formula, space group, functional, largest nonlinear optical coefficient d at 1064 nm with all waves polarised in the same direction [pm/V], powder d_eff (λ = 1064 nm) [pm/V], "NLO FOM d²/n³ (phase-matched, 1064 nm) [pm²/V²]", largest phase-matchable effective SHG coefficient at 1064 nm [pm/V]
SnHPO3, Cc, "at 1064 nm, r2SCAN carried to HSE06's gap by Miller's rule", 2.26, 1.68, 0.488, 1.76
Cs2K2TiO4, I-42m, "at 1064 nm, r2SCAN carried to HSE06's gap by Miller's rule", 0.08, 0.06, 0.001, 0.06
CsPb(CO3)F, P-6m2, "at 1064 nm, r2SCAN carried to HSE06's gap by Miller's rule", 7.07, 4.88, 6.074, 5.85
Cd2B5O9At·H2O, P1, "at 1064 nm, r2SCAN carried to HSE06's gap by Miller's rule", 5.53, 3.32, 1.64, 3.23
Rb2ZnTiO4, P21, "at 1064 nm, r2SCAN carried to HSE06's gap by Miller's rule", 4.23, 3.09, 0.00, 0.00